Simulation summary

compound & symmetry & method & B$_{0}$ [GPa] \\
\hline
TiWGe$_{2}$Si$_{2}$ & C2, #5 & PBEsol & 167 \\